First-principles data

At the DFT (r2SCAN) level, GaAl3As4 (P-43m) shows a centre wavenumber of the strongest Raman band of 243 cm⁻¹, an area fraction of the most intense Raman line in per cent of 39, a Raman efficiency of the strongest peak of 630 ×10⁻⁹ per cm per sr, a Raman scattering efficiency dS/dΩ summed over all modes of 1600 ×10⁻⁹ per cm per sr and an orientationally averaged clamped-ion permittivity of 8.95.
At the DFT (r2SCAN) level, the zinc manganese sulfide Zn2MnS3 (#9) (temp. 300 K) shows a lattice contribution to the thermal conductivity of 22 W/mK, a κ_L (isotopically pure) of 23 W/mK, a phonon thermal conductivity for a grain size of 100 nm of 7.5 W/mK, a lattice thermal diffusivity of 12 mm²/s, a volumetric specific heat at constant volume of 1.86 MJ/(m³ K) and a heat-capacity-weighted relative anharmonic linewidth (% of phonon frequency) of 1.8.
According to DFT (r2SCAN), the strontium dysprosium oxide SrDy2O4 (#62) (temp. 300 K) has a median v_g (heat carriers, lowest-κ direction) of 1.9 km s⁻¹ and a median τ of heat-carrying phonons along the direction of lowest κ of 15 ps.
At the r²SCAN and r²SCAN+rVV10 level, the bismuth tin selenide Bi2Sn3Se6 (#166) shows an ε_∞ of 24.5, an ionic dielectric constant of 233, a RI of 4.95, an optical anisotropy Δn of 0.883, a reflectance in the transparent region below the gap of 0.441 and an α_el of 64.9 Å³ per formula unit.
At the DFT (r2SCAN) level, the calcium tantalum oxide Ca2Ta2O7 (#12) (temp. 600 K) shows a phonon frequency at which cumulative κ_lat reaches 50% of the total of 47 cm⁻¹ and a phonon frequency at which cumulative κ_lat reaches 90% of the total of 256 cm⁻¹.
According to DFT (r2SCAN), the silver zinc gallium sulfide AgZnGaS3 (#8) has a maximum polar LO phonon wavenumber of 410 cm⁻¹.
According to r²SCAN+rVV10, the calcium arsenide CaAs (#189) (temp. 600 K) has a cubic anharmonicity of the forces at classical thermal amplitudes as a percentage of the harmonic term of 30, a 4ph percentage of the scattering rate of heat-carrying modes of 10 and a percentage of κ_lat carried by phonon coherences of 11.
According to DFT (r2SCAN), RbBi(SCN)4 (#18) has a constant-volume specific heat capacity at 298 K of 0.492 J/g·K.